* amorphous SiO2 slab with a surface OH density of 4.1 nm⁻² after a single ligand exchange between (NtBu)2(NMe2)2Mo and O-H* giving O-Mo(NtBu)2(NMe2)* and Me2NH, reaction Mo(NtBu)2(NMe2)* + H2 → MoH(NtBu)(NHtBu)(NMe2)*, 1.45 nm² supercell, gas pressure 10 Pa: transition-state theory on rev-vdW-DF2//r2SCAN+rVV10 (remark: not checked against measurements; one patch of a glass that a learned potential made; the slab has a lower form; with estimated vibrations) log10(k/s⁻¹) from the adsorbed state at 250 °C -3.4
* clean (110) facet of W, reaction [CH2O]* + HfI4 → I* + [CH2O]HfI3* at a full inhibitor layer of trimethoxy(propyl)silane (bound by Si(nPr)(OMe)3 → SiC5H13O2* + CH2O* + ½ H2; 2.0 per nm²), 1.48 nm² supercell, gas pressure 10 Pa: transition-state theory on rev-vdW-DF2//r2SCAN+rVV10 (remark: not checked against measurements; from a constrained structure, not a true saddle; the true top may be higher; with estimated vibrations) log10(k/s⁻¹) from the adsorbed state at 250 °C 3.2
* amorphous Si3N4 with surface densities of 4.3 NH2 and 4.3 NH per nm², reaction RuO4 → RuO4* (in which the surface's Si-N bond parts) at a full inhibitor layer of butylamine (bound by BuNH2 → C4H11N*; 1.7 per nm²), less one molecule per cell,, 1.16 nm² supercell, gas pressure 10 Pa: transition-state theory on HSE06-D3(BJ)//r2SCAN+rVV10 (remark: not checked against measurements; a lower path may exist; from a constrained structure, not a true saddle; its edge-sharing tetrahedra may be unusually reactive; one patch of a glass that a learned potential made; the adsorbed precursor is ionized, so this holds only at about one per cell; the slab has a lower form; with estimated vibrations) log10(k/s⁻¹) from the adsorbed state at 250 °C -4.8
* amorphous HfO2 with 6.7 OH per nm², reaction O-H* + Hf(MeCp)2Me2 → O-Hf(MeCp)Me2* + MeCpH (Hf(MeCp)2Me2 = dimethylbis(methylcyclopentadienyl)hafnium) at a full inhibitor layer of aniline (bound by aniline + OH* → C6H6N* + H2O; 4.2 per nm²), less one molecule per cell,, 1.19 nm² cell, gas at 10 Pa: transition-state theory on rev-vdW-DF2//r2SCAN+rVV10 (remark: not checked against measurements; a surface atom is drawn up, over an unknown barrier; an unconfirmed saddle; one patch of a glass that a learned potential made; with estimated vibrations) log10(k/s⁻¹) from the adsorbed state at 250 °C -15.8
* a-Al2O3 with a surface OH coverage of 7.2 per nm², reaction Mo(CO)6 → Mo(CO)5* + CO at a full inhibitor layer of aniline (bound by aniline + OH* → C6H6N* + H2O; 4.5 per nm²), 1.11 nm² supercell, gas pressure 10 Pa: transition-state theory on optB88-vdW//r2SCAN+rVV10 (remark: not checked against measurements; from a constrained structure, not a true saddle; one patch of a glass that a learned potential made; the slab has a lower form; with estimated vibrations) log10(k/s⁻¹) from the adsorbed state at 250 °C -62.7